DFT results

compound, symmetry, functional, bulk modulus [GPa], experiment
Lu₂Si₃N₄O₃, P4̄2₁m, MACE-MPA-0 (machine-learned potential), 154, -
wurtzite InSb, -, LDA, 46, "InSb (zincblende, F-43m): bulk modulus = 47 GPa"
InGaAl2Se6, Cm, MACE-MPA-0 (machine-learned potential), 23, -
ordered Sn₀.₂₅Si₀.₇₅, P3m1, r²SCAN, 77, -
Cd2HgF6, C2/c, SevenNet-0+D3(BJ) (machine-learned potential), 85, -
Ni₂AgSn, Fm3̄m, PBE, 134, -
Ba₂TiNbO₆, Fm3̄m, MACE-MPA-0 (machine-learned potential), 156, -
Ge₃C, P4̄m2, GFN1-xTB (tight binding), 96, -
PbVNAs, P3m1, PET-OMat-S (machine-learned potential), 79, -
L12 NbRu₃, -, PBE, 272, -
SnPbSi6, R3m, PBE, 65, -
Ti₇NiSi₈, Cm, SevenNet-l3i5 (machine-learned potential), 145, -
Cd₄SSe₂Te, Pm, PET-OMat-S+D3(BJ) (machine-learned potential), 49, -
In₄TeSeS₂, P3m1, PET-MAD-S 1.6+D3(BJ) (machine-learned potential), 29, -
MoCrN, P4/nmm, MACE-MPA-0 (machine-learned potential), 271, -
Cu, Fm-3m, RPBE, 124, bulk modulus = 138 GPa (293 K)
In3Al3AsSb5, Pm, PET-OMAD-S (machine-learned potential), 47, -
B2 TiNi, -, MACE-MPA-0 (machine-learned potential), 139, bulk modulus = 140 GPa (B2)
Li₃Zn, Fm3̄m, MACE-MPA-0 (machine-learned potential), 19, -
SnS₂, I4̄2d, MACE-MPA-0 (machine-learned potential), 11, "SnS2 (berndtite, P-3m1): bulk modulus = 29 GPa (single crystal, isothermal, linear P-V fit to 5 GPa, static compression)"
Hf₂TiVO₈, P2/m, SevenNet-0 (machine-learned potential), 218, -
RbC₈, P6/mmm, PET-MAD-S 1.6 (machine-learned potential), 85, -
AlSc2In2N5, R3m, PET-OMAD-S+D3(BJ) (machine-learned potential), 213, -
Cs2InAlCl6, Fm-3m, LDA, 29, -